Compound & System & Functional & Remark & d$_{min}$(Zn–O) [Å] & Maximum Zn–O bond length [Å] \\
\hline
(0001) face of wurtzite-structure ZnO after hydroxylation, carrying 5.6 OH bridges per nm² & surface Zn atom (bonded to 4 O; 1.2 Å below the adsorbate-free surface's top heavy atom; one of 2 alike) beside the adsorbed product of the step O-H* + In(acac)3 → O-In(acac)2* + Hacac, areal coverage of 0.92 per square nanometer & r2SCAN+rVV10 & the slab has an unscreened polarization field; the product may have lower forms & 1.98 & 2.06 \\